First-principles data

compound & symmetry & system & method & remark & result \\
\hline
hexagonal boron nitride & - & Be$_{\mathrm{B}}$–V$_{\mathrm{N}}$ complex, experimental lattice parameters, q = +1, S = 1/2, approximately Cs symmetry & HSE & this charge is never the stable one & net spin on all the B atoms 0.80 electrons; net spin on all the Be atoms 0.06 electrons; net spin on all the N atoms 0.14 electrons \\
NH$_{3}$(ads) on CO-precovered Ir(111) with a CO areal density of 7.8 × 10^14 cm⁻² & - & slab area 1.03 × 10⁻¹⁴ cm² per cell & rev-vdW-DF2 & this method missed its lab check on clean surfaces & adsorption energy (negative if bound) -0.91 eV; change in adsorption energy from the clean surface (positive if weaker) 0.39 eV \\
cubic yttrium oxide & - & Si$_{\mathrm{Y}}$–O$_{\mathrm{i}}$ complex, charge +1, C1 symmetry, local vibrational mode: the 3rd highest of 5 & PBEsol at r2SCAN's lattice & its lab check passed, but had no case like this & harmonic wavenumber 835 cm-1 \\
the reaction O3* → O2* + O* on Ru(10-15) precovered with 1.2 dmpd per nm² & - & 1.69 nm² cell, dmpd: 2,4-dimethylpentadienyl & r2SCAN+rVV10//rev-vdW-DF2 & not checked against measurements; an adsorbed state may be short-lived; it may split as it lands & reaction energy (each species adsorbed separately) -3.53 eV \\
a shorted capacitor of polar (Pca21) ZrO2 (001) between W(110) electrodes & - & 8 cation planes thick, bcc W strained to fit the film, abrupt single-domain model, polarization counted from cubic fluorite, with 1 O removed for each outermost cation at its top interface, polarized away from the top interface, planes counted from the interface that the polarization points away from & r2SCAN+rVV10 & not checked against measurements & density of states at the Fermi level in cation plane 7 0.0065 per eV per cation; density of states at the Fermi level in cation plane 8 0.17 per eV per cation \\
amorphous In-Ga-Zn oxide (In:Ga:Zn = 3:1:1) & - & In atom (neighbours O at 2.05, 2.12, 2.14, 2.17, 2.23 and 2.63 Å; nearest metal In at 3.13 Å; 2.89 Å from the defect) at interstitial H (charge +1; as a hydroxyl; nearest metals In at 2.3 Å, In at 2.6 Å, In at 2.7 Å, In at 2.9 Å and In at 3.3 Å) & HSE06 on r2SCAN geometries & such values missed their lab check, which had only other elements; a learned potential made the glass; includes a lasting rearrangement of the glass & quadrupole coupling C_Q of ¹¹⁵In 221 MHz; field-gradient asymmetry η 0.69 \\
outward diffusion of N at the Sc-terminated ScSi(010) surface & - & axes c < a < b, the most weakly bound atom of an adsorbed layer of 10.3 N atoms/nm² (6 per cell), with the others left on the surface, from its most stable site up to 2.15 Å deep to that on the surface & RPBE on rescaled rev-vdW-DF2 geometries & not checked against measurements & overall barrier (without zero-point energy) 1.29 eV \\
pristine Al(111) & - & band of the antisymmetric C-H stretch of CH2 bonded to C and Ru (2 modes per cell) at the reacting site after the step Ru(dmbd)(CO)3 → Ru(dmbd)(CO)2* + CO* (dmbd = 2,3-dimethylbutadiene), computational cell 1.1 nm² in area & r2SCAN+rVV10 & not checked against measurements; the product may have lower forms & infrared intensity (per cell, field normal to the surface) 2.3 km/mol \\
reaction of [WO$_{3}$(C$_{2}$H$_{4}$NO$_{2}$)(OH)]²⁻ with C$_{2}$H$_{5}$NO$_{2}$ in water to give [WO$_{3}$(C$_{2}$H$_{4}$NO$_{2}$)$_{2}$]²⁻ and H$_{2}$O & - & ligand, in any protonation state: glycinate & r2SCAN-D4/SMD//B3LYP-D4 with 12 explicit outer waters & not checked against measurements, and ωB97M-V/SMD's mean absolute error on binding constants is 2.5 log units & log10 of the equilibrium constant at 25 °C -2.4 \\
monoclinic (P21/c) ZrO2 with C on 3.12% of the anion sites and compensating vacancies on 3.12% of the O sites & - & stress-free, Zr32C2O60 cell & r2SCAN+rVV10 & not checked against measurements & shortest edge of the pseudocubic cell 5.160 Å; middle edge of the pseudocubic cell 5.215 Å; longest edge of the pseudocubic cell 5.339 Å \\
dissociative (e,2e) reaction of gas-phase TiCl$_{4}$(CO) leading to neutral TiCl$_{3}$(CO) and the Cl⁺ ion & - & - & CCSD(T)//ωB97X-D3(BJ) & not checked against measurements; some of this molecule's thresholds have a large triples correction & thermochemical threshold energy at 0 K 16.34 eV \\
reactant complex of the gas-phase protolysis TaH2(CH3O)Cp2 + CH3OH → TaH(CH3O)2Cp2 + H2 & - & calculated as a singlet & ωB97X-D3(BJ) & - & H-H distance (bond that the reaction forms) 3.95 Å; H-H Mayer bond order (bond that the reaction forms) 0.00 \\
tantalum & No. 229 & Zn randomly substituted for Ta, 6.0 defects per 100 lattice sites & r2SCAN on PBEsol geometries & - & rough share of the projected density of states at the Fermi level (on Ta) 99 %; rough share of the projected density of states at the Fermi level (on Zn) 1 % \\
bilayer of HfSSe (S-Hf-Se from the bottom) with its upper layer shifted 5/6 of the cell's long diagonal from AbC CaB stacking & - & A/B/C lettering from the lowest plane up, upper case for anions, AbC AbC at a shift of 1/3 & r2SCAN+rVV10 & not checked against measurements & energy relative to AbC AbC stacking 52.12 meV per unit cell; interlayer spacing between the facing atomic planes 3.455 Å; electrostatic potential step (vacuum above minus below) -110.0 mV \\
the gas-phase dissociative ionization e⁻ + Co(acac)(CO) → Co(acac)⁺ + CO + 2 e⁻ & - & acac: acetylacetonato & r2SCAN-D4//ωB97X-D3(BJ) & not checked against measurements & thermochemical threshold energy at 0 K 8.95 eV \\
hydroxylated (-111) surface of monoclinic HfO$_{2}$ with 2.3 terminal OH/nm² and 2.3 bridging OH/nm² & - & band of the twist of CH2 bonded to two C (mixed with the twist of CH2 bonded to C and Si; one mode per cell) at the reacting site after the step O-H* + Si(nPr)Cl3 → O-Si(nPr)Cl2* + HCl, computational cell 1.3 nm² in area & r2SCAN+rVV10 & such values missed their lab check in r2SCAN+rVV10; the product may have lower forms & harmonic wavenumber 1325 cm-1; harmonic wavenumber with D in place of H 973 cm-1 \\
near-interface O vacancy with 2 N substituted for 2 O beside it, for amorphous HfO$_{2}$ on amorphous In$_{2}$O$_{3}$ & - & at a depth of 0.0 Å in amorphous HfO$_{2}$ from interface 1 & r²SCAN & one site in one model; shallow levels aren't counted; involves a charge at which two N have bonded as N2 or its anion; the defect moves or rebonds away from this site; includes a wider rearrangement of the stack; its depth differs with its charge & stable charge with the Fermi level at the VBM of amorphous In2O3 6 e; stable charge with the Fermi level at the CBM of amorphous In2O3 5 e \\
hexagonal La2O3 & P-3m1 & N on O's site next to a vacancy of La, charge -3, spin 1/2, on the O site with 6 La at a mean 2.73 Å, about C1 symmetry & r2SCAN on HSE06 geometries & - & net spin on all the La atoms 0.05 electrons; net spin on all the N atoms 0.88 electrons; net spin on all the O atoms 0.07 electrons \\
niobium & No. 229 & under [111] uniaxial tensile stress & r²SCAN & past the first instability in r2SCAN & transverse strain (along [1-10], at 30% tensile strain) -7.6 %; transverse strain (along [1-10], at 32.5% tensile strain) -8.0 %; transverse strain (along [1-10], at 35% tensile strain) -8.4 %; transverse strain (along [1-10], at 36.4% tensile strain) -8.7 %; transverse strain (along [1-10], at 37.5% tensile strain) -9.0 %; transverse strain (along [1-10], at 40% tensile strain) -9.6 % \\
aluminum nitride & - & Mg$_{\mathrm{Al}}$–S$_{\mathrm{N}}$ complex, charge +1, spin 1/2, about Cs symmetry, nucleus: Al with 4 N at 1.87 to 1.90 Å, 1.9 Å from the atom with the most spin, mean of 2 alike & PBEsol on HSE06 geometries & the sign means little, as η is near 1 & quadrupole coupling eQVzz/h of ²⁷Al 2.87 MHz \\
TiN(100), initially bare, with N swapped for 2 O at 1.4 nm⁻² & - & recoil ejection of TiO from the surface, outward-normal kick to the whole TiO group incl. shared ligands, 4 Ti-N and 4 O-Ti bonds to the surface, Ti 2.24 Å below the highest atom, 0.71 nm² cell, 0 K, one trajectory, 12.45 eV recoil & r2SCAN molecular dynamics & - & force pulling the TiO back (at 8.82 fs) 3.72 eV/Å; force pulling the TiO back (at 18.4 fs) 5.45 eV/Å; force pulling the TiO back (at 29.06 fs) 5.71 eV/Å; force pulling the TiO back (at 42.02 fs) 3.02 eV/Å; force pulling the TiO back (at 60.04 fs) 2.17 eV/Å; force pulling the TiO back (at 82.49 fs) 1.46 eV/Å \\
Nb2N & P-31m & Cl migration by the interstitial mechanism, at rest Cl takes a site of N and pushes that atom out, in the fastest direction, within the (001) plane, under 1 bar each of HCl and H2, as if the solution stayed dilute and no compound formed & PBEsol + harmonic transition-state theory on rescaled r2SCAN geometries and vibrations & not checked against measurements; the lowest interstitial has a host atom off its site, which may take a high barrier to reach; in the undisturbed crystal it would dissolve less, bind to vacancies more strongly and perhaps move faster; the small cell strains the saddle, raising its energy; reaching this path from the most stable site may cost more & log10 of the permeability in atoms/(m s) (100 °C) -59.4; log10 of the permeability in atoms/(m s) (400 °C) -25.7; log10 of the permeability in atoms/(m s) (800 °C) -10.0 \\
adlayer of Cp on Al/Cu-terminated θ-CuAl2(101) & - & slab area 1.88 × 10⁻¹⁴ cm² per cell & r2SCAN+rVV10//rev-vdW-DF2 & not checked against measurements; lies above a mixture of thinner and denser layers in rev-vdW-DF2 & mean formation energy per adsorbate (2.7 per nm², against CH4(g) and H2(g)) 5.98 eV \\
one F atom on freestanding O-doped porous graphene (one C₆ ring removed, O substituting for the 6 rim atoms) & - & - & HSE06-D3(BJ) on r2SCAN+rVV10 geometries & barely checked against measurements & binding energy (at its deepest site, against the free atom, positive if bound) 2.20 eV; energy relative to ½ F2 (at its deepest site) -1.44 eV; energy relative to an adatom on the pristine sheet (at its deepest site) -0.96 eV \\
a-Ga-Zn-O (cation ratio Ga:Zn = 1:5) & - & Zn atom (bonded to 4 O; 2.64 Å from the defect) at an O vacancy (charge +2; the missing O was bonded to 4 Zn; nearest metals Zn at 2.0 Å, Zn at 2.2 Å, Zn at 2.6 Å, Zn at 2.9 Å and Zn at 3.3 Å) & r²SCAN & not checked against measurements; a learned potential made the glass; without the cell's charged background, about 0.2 eV higher per unit of positive charge; with the core hole its sign may differ & initial-state Zn 1s binding-energy shift (relative to its element's mean in the defect-free film) 0.18 eV; initial-state Zn 1s binding-energy shift (relative to the same atom without the defect) 0.14 eV \\
amorphous InGaZnO4 with 6.9 OH per nm² & - & band of the O-H stretch of hydrogen-bonded OH bonded to Ga and In (the higher in wavenumber of 2 such; one mode per cell) at the reacting site before the step O-SiH2(NEt2)* + H2O → O-SiH2(OH)* + HNEt2 (earlier: SiH2(NEt2)2 binds at O-H and loses NEt2 as HNEt2), 1.2 nm² cell & rev-vdW-DF2 & not checked against measurements; one small patch, and a learned potential made the glass & infrared intensity (per cell, field normal to the surface) 9.6 km/mol \\
zinc cluster containing 3 atoms on alpha-cristobalite SiO$_{2}$(101), single silanol density 4.9 per nm² & - & best structure from the search, no reaction with the substrate & rev-vdW-DF2 & the same calculation in r2SCAN+rVV10 missed its lab check & binding energy per atom against isolated adatoms (positive if bound) 0.05 eV; energy to detach one atom as an isolated adatom 0.12 eV; energy per atom relative to the bulk metal 0.93 eV; binding energy per atom against free atoms (positive if bound) 0.17 eV \\
aqueous reaction of the HF$_{2}$⁻ ion with Sc(OH)$_{2}$(H$_{2}$O)–OSi(OH)$_{3}$ (a molecular model of scandium silicate) to cleave the Sc–O linkage & - & extra explicit waters: 3, etchant: 1 M, path: new group binds to the metal first & ωB97M-V/C-PCM//B3LYP-D4 & this method missed its lab check; the metal has fewer neighbors than in many solids, so may react far more easily than its film; the metal may hold too few waters; ωB97M-V's barriers on metals are below measured ones; forms with a further bridge, which can be much lower, were left out & Gibbs energy barrier at 25 °C (largest rise from the reactants or any minimum reached first) 41.6 kJ/mol; log10 of the Eyring rate per bond in s⁻¹ (25 °C, 1 mol/L of etchant) 5.5 \\
rutile SnO2 & P42/mnm & Zn on Sn's site next to Zn on Sn's site, charge -3, spin 1/2, about Cs symmetry, nucleus: Sn with 6 O at 2.00 to 2.08 Å, 4.66 Å from the atom with the most spin & HSE & - & net spin on the atom (in its Voronoi cell) -0.001 electrons; net s spin on the atom (in its PAW sphere) -0.001 electrons \\
a-In-Zn-O (cation ratio In:Zn = 2:1) & - & In atom (with a share of the trapped electrons; neighbours O at 2.13, 2.13 and 2.33 Å; H at 2.24 Å; nearest metal In at 2.73 Å; 1.71 Å from the defect) at an O vacancy holding one H (charge -1; as H on metal; the missing O was bonded to 3 In; nearest metals In at 1.7 Å, In at 2.3 Å, In at 2.5 Å, In at 3.0 Å and In at 3.0 Å) & r2SCAN ΔSCF & not checked against measurements; a learned potential made the glass; the structure isn't a minimum in HSE06; it may ionize in a larger cell; metals trap two of the electrons, and in HSE06 such forms are almost never as stable as charge +1; without the cell's charged background, about 0.2 eV higher per unit of positive charge & core-level In 3d binding-energy shift (relative to its element's mean in the defect-free film) -0.09 eV \\
single interstitial Ni atom in a-InGaZnO$_{4}$ & - & ε$_{F}$ = E$_{g}$/2, referenced to the VBM & PBEsol on r2SCAN geometries & not checked against measurements; a learned potential made the glass & most stable charge state 3 e \\
an O vacancy holding one H in amorphous In-Y oxide (In:Y = 5:1) & - & charge 0, with H bonded to In at 1.81 Å, In at 2.08 Å, and 2.50 Å from the nearest O & r²SCAN & a learned potential made the glass & Bader charge of H -0.44 e \\